Calculated properties

## the gas-phase ligand exchange Ti(CH3)Cl3 + AlH3 → TiH(CH3)Cl2 + AlH2Cl
ωB97X-D3(BJ) results
length of the reacting Ti–Cl bond in the first reactant: 2.17 Å
Ti–Cl Mayer bond order in the first reactant (reacting bond): 1.15
Hirshfeld partial charge on the Ti atom of the first reactant: 0.45 e
length of the reacting Al–H bond in the second reactant: 1.59 Å
Mayer bond order of the second reactant's reacting aluminum–hydrogen bond: 0.95
Hirshfeld charge of the aluminum atom in the second reactant: 0.49 e

## CHCC surface species on ScSi(010) with Sc and Si in the topmost layer (axis lengths c < a < b)
rev-vdW-DF2 results
remark: this method missed its lab check; the program warned about an electronic state
formation energy ΔEf with respect to gaseous CH4 and H2: 4.24 eV